Within PET-OMAD-S (machine-learned potential), the (11-20) face of AlBN2 (space group #160) (film thickness 7.1 Å) is found to have a surface energy γ of 1.35 J/m^2.
The (11-20) face of CuInS2 (copper indium sulfide) (space group #160) (film thickness 3.9 Å) was studied in hybrid DFT (HSE06), where its electron affinity equals 3.60 eV. Measurements on CuInS2 (chalcopyrite, I-42d) find an electron affinity of 4.04 eV.
A S_Se^{0} center in Y8NSe3S3 (space group #166) (supercell size: 30 atoms) was studied in DFT (r2SCAN), where its D(E) averaged from about 0.4 eV below to about 0.4 eV above EF equals 0.356 states/eV per atom.
Within DFT-PBEsol, a V_H^{0} center in K2NaCrH6 (potassium sodium chromium hydride) (space group #225) (vs. pure elements, 30 atoms/cell) is found to have a formation enthalpy of 1.01 eV.
Within SevenNet-0 (machine-learned potential), WMo2Si6 (space group Fmmm) is found to have a lowest q = 0 optical phonon frequency ν_opt (minus sign if imaginary) of 87.13 cm^-1.
A Zn_Nb center in cubic NbBaO3 (1 out of 8) was studied in vdW-DF-cx (remark: doubtful), where its D(E) averaged from about 0.4 eV below to about 0.4 eV above EF equals 0.286 states/eV per atom.
Within DFT-PBEsol, TiNbSi (titanium niobium silicide) (space group #46) is found to have a mean atomic volume of 15.5 A^3/atom.
Within r2SCAN+D3(BJ)-ATM, CaPt2GaSi (space group P4/nmm) is found to have a mean atomic volume of 17.8 A^3/atom.
Zn2HgSSe2 (space group #119) was studied in DFT-PBEsol, where its electron band mass equals 0.05 m0.
The (010) surface of Sc7Co2S2 (space group Imm2) (6.8 Å film) was studied in PET-OMat-S (machine-learned potential), where its surface energy γ equals 1.68 J/m^2.
Within r2SCAN-L, the (0001) face of intermetallic MgNi6Ga8 (space group #148) (film thickness 9.6 Å) is found to have a workfunction of 4.51 eV.
Ru4Bi7Pb (space group Cm) was studied in DFT (r2SCAN) (remark: doubtful: the cell and its end members may not have kept one structure), where its formation energy referenced to the Pnnm phases of RuBi2 and RuPb2 equals 22.08 meV per atom.
A Pd_W center in omega-WB2 (with 6.25% palladium) was studied in DFT (r2SCAN), where its a-axis lattice constant equals 3.014 angstrom, its unit cell dimension c equals 14.00 angstrom, its mean dopant–neighbour distance over the 10 closest atoms equals 2.424 angstrom and its lattice volume change on a per-atom basis equals 0.511 %.
Within hybrid DFT (HSE06), a Bi_Sb center in ullmannite-type IrSbSe (space group #198) (1 out of 8) is found to have a calculated largest energy gap near the Fermi level of 1.686 eV and a calculated energy separation between the highest filled and lowest empty states of 1.686 eV.
MgRh2In (space group Fm-3m) was studied in vdW-DF3-opt1, where its D(E) averaged from about 0.2 eV below to about 0.2 eV above EF equals 0.342 states/eV per atom and its Fermi-surface average of vF equals 6.798 10⁵ m/s.
intermetallic BaPt2Au3 (space group #191) was studied in DFT-PBEsol, where its mean atomic volume equals 20.4 A^3/atom.